Simulation summary

DFT-LDA gives Zr₃Si₅C₈ (No. 81) ((100) biaxial strain, ε_∥ = +1.5%, ε_⊥ = 0) a mean nearest-neighbor separation of 1.958 Å, a shortest bond length from C to its first coordination sphere of 1.903 Å and a maximum distance from C to its first-shell neighbors of 2.166 Å.
DFT (PBE) gives Cs4ZrSnI12 (R-3m) (+2.25% biaxial strain in the (11-20) plane, other dimensions held) a mean nearest-neighbor separation of 3.204 Å, a shortest bond length from Sn to its first coordination sphere of 2.913 Å and a maximum distance from Sn to its first-shell neighbors of 2.919 Å.
r2SCAN meta-GGA predicts that ordered Hf₀.₈Ti₀.₂N (No. 139) ((001) biaxial strain, ε_∥ = +1%, ε_⊥ = 0) has a mean nearest-neighbor separation of 2.210 Å, a shortest bond length from N to its first coordination sphere of 2.143 Å and a maximum distance from N to its first-shell neighbors of 2.303 Å.
DFT (PBEsol) predicts that MoP (No. 187) ((0001) biaxial strain, ε_∥ = -3%, ε_⊥ = 0) has a mean nearest-neighbor separation of 2.398 Å, a shortest bond length from Mo to its first coordination sphere of 2.398 Å and a maximum distance from Mo to its first-shell neighbors of 2.398 Å.
DFT (PBE) predicts that AgIn₂ (No. 160) (uniaxial [112̄0] strain of +1.5%, laterally clamped) has a mean nearest-neighbor separation of 2.968 Å, a shortest bond length from In to its first coordination sphere of 2.966 Å and a maximum distance from In to its first-shell neighbors of 3.506 Å.
DFT (PBE) gives Pt3Cu3Al2 (R-3m) (on the lattice of Ag3Cu3Al2) a mean nearest-neighbor separation of 2.554 Å and a first-shell ⟨d⟩ at the Pt site of 2.878 Å.
DFT (PBEsol) predicts that anti-CdI2-type Ti2O (P-3m1) (+1.5% biaxial strain in the (0001) plane, other dimensions held) has a mean nearest-neighbor separation of 2.125 Å, a shortest bond length from Ti to its first coordination sphere of 2.125 Å and a maximum distance from Ti to its first-shell neighbors of 2.125 Å.
r2SCAN meta-GGA gives Cd₃ZnSe₂Te₂ (No. 8) (uniaxial [001] strain of -3%, laterally clamped) a mean nearest-neighbor separation of 2.588 Å, a shortest bond length from Cd to its first coordination sphere of 2.637 Å and a maximum distance from Cd to its first-shell neighbors of 2.805 Å.
r2SCAN meta-GGA gives an isolated sheet of TiSTe a mean nearest-neighbor separation of 2.536 Å, a thickness between the outermost atoms of 3.064 Å, an a of 3.611 Å and a ⟨d⟩ from the Ti site to its 3 NNs of 2.404 Å.
DFT (PBE) predicts that Al₃As₂PO₁₂ (No. 5) (uniaxial [001] strain of +1.6%, laterally clamped) has a mean nearest-neighbor separation of 1.668 Å, a shortest bond length from O to its first coordination sphere of 1.538 Å and a maximum distance from O to its first-shell neighbors of 1.771 Å.
DFT (PBEsol) predicts that beta-CuAlO₂ ((010) biaxial strain, ε_∥ = +3%, ε_⊥ = 0) has a mean nearest-neighbor separation of 1.837 Å, a shortest bond length from Al to its first coordination sphere of 1.792 Å and a maximum distance from Al to its first-shell neighbors of 1.806 Å.
PBE+D3(BJ) gives ZrSSe (P-3m1) (on the lattice of SnSSe) a mean nearest-neighbor separation of 2.613 Å and a ⟨d⟩ from the Zr site to its 6 NNs of 2.637 Å.
DFT (PBEsol) predicts that RbTlTe₂ (No. 194) (constrained to the RbBiTe₂ lattice) has a mean nearest-neighbor separation of 3.245 Å and a ⟨d⟩ from the Tl site to its 6 NNs of 3.102 Å.
DFT (PBEsol) gives HfN (P63/mmc) (on the lattice of NbN) a mean nearest-neighbor separation of 2.189 Å and a ⟨d⟩ from the Hf site to its 6 NNs of 2.189 Å.
DFT (PBE) predicts that PtPdSi₂ (No. 11) (shear strain of +0.75% between the [010] and [001] directions) has a mean nearest-neighbor separation of 2.446 Å, a shortest bond length from Pd to its first coordination sphere of 2.443 Å and a maximum distance from Pd to its first-shell neighbors of 2.920 Å.
DFT-LDA gives an isolated sheet of ordered TiS₁.₅Se₀.₅ (+2% uniaxial strain along the shortest lattice vector, other dimensions fixed) a mean nearest-neighbor separation of 2.385 Å, a thickness between the outermost atoms of 3.098 Å, a shortest bond length from Ti to its first coordination sphere of 2.334 Å and a maximum distance from Ti to its first-shell neighbors of 2.591 Å.
DFT (PBE) gives Ba₂ZrTiO₆ (No. 99) (constrained to the Pb₂ZrTiO₆ lattice) a mean nearest-neighbor separation of 2.128 Å and a ⟨d⟩ from the Ba site to its 4 NNs of 2.787 Å.
DFT (PBEsol) predicts that AlGa₃SbP₃ (No. 160) (constrained to the AlGa₃AsP₃ lattice) has a mean nearest-neighbor separation of 2.363 Å and a ⟨d⟩ from the Sb site to its 4 NNs of 2.510 Å.
DFT (PBEsol) predicts that CuAl (No. 221) (constrained to the NiAl lattice) has a mean nearest-neighbor separation of 2.480 Å and a ⟨d⟩ from the Cu site to its 8 NNs of 2.480 Å.
DFT (PBE) predicts that ordered MnSi₀.₅Ge₀.₅ (No. 4) (shear strain of +1.12% between the [100] and [010] directions) has a mean nearest-neighbor separation of 2.327 Å, a shortest bond length from Mn to its first coordination sphere of 2.291 Å and a maximum distance from Mn to its first-shell neighbors of 2.886 Å.
r2SCAN meta-GGA gives TiSn₃S₄Te₄ (No. 12) (shear strain of +3.6% between the [100] and [010] directions) a mean nearest-neighbor separation of 2.644 Å, a shortest bond length from S to its first coordination sphere of 2.436 Å and a maximum distance from S to its first-shell neighbors of 2.667 Å.
r2SCAN+D3(BJ) predicts that WMoS3Se (Cm) (+2.25% shear strain between [001] and [010]) has a mean nearest-neighbor separation of 2.414 Å, a shortest bond length from Mo to its first coordination sphere of 2.393 Å and a maximum distance from Mo to its first-shell neighbors of 2.528 Å.
DFT (PBEsol) gives LaInN2 (P4/mmm) (on the lattice of LaYN2) a mean nearest-neighbor separation of 2.534 Å and a ⟨d⟩ from the In site to its 6 NNs of 2.535 Å.
DFT (PBE) gives ZrVSi2 (Pmmm) (on the lattice of ZrHfSi2) a mean nearest-neighbor separation of 2.728 Å and a ⟨d⟩ from the V site to its 12 NNs of 2.972 Å.